Simulation summary

Fe2Li6CuAg (Cm, No. 8) / DFT (LDA) / magnetization M 0.49 μ_B/atom
CoNb2Si2 (C2/m, No. 12) / DFT (r2SCAN) / ΔH_f -0.67 eV atom⁻¹